Computed values

## B1 LiCl
GW (G0W0@LDA) results
calculated Eg^dir: 8.971 eV
observed: band gap 9.4 eV (rock salt, mostly low-temperature values)